DFT results

Formula & System & Method & Remark & E_onset (O K-edge, σ = 0.25 Mb) [eV] & Centroid energy of the O K-edge absorption spectrum between 528 and 548 eV [eV] & E_peak (O K-edge XAS, peak 1 of 3) [eV] & Energy of the 2nd of 3 maxima in the oxygen K-edge X-ray absorption spectrum [eV] & O K-edge XAS peak energy E_peak (3rd of 3) [eV] \\
\hline
melt-quenched amorphous InGaZnO4 (quench rate 270 K/ps) & O atom (neighbours Zn at 1.92 Å (which has 4 O), Zn at 2.03 Å (4 O), In at 2.09 Å (6 O), In at 2.28 Å (6 O); 1.77 Å from the defect) at an O vacancy (charge +2; the missing O was bonded to 1 In, 1 Ga and 2 Zn; nearest metals Zn at 1.6 Å, In at 2.3 Å, Zn at 2.3 Å, Ga at 2.7 Å and In at 3.4 Å), spectral broadening 1 eV, measured ZnO peak used as the energy calibration standard & r2SCAN with half a core hole & such values missed their lab check; a learned potential made the glass & 531.69 & 538.67 & 534.0 & 537.8 & 547.2 \\